Computed values

Calculations on the (010) face of orthorhombic TiVO4 (Cmmm) (9.9 Å film) with PBE yield a WF of 5.34 eV.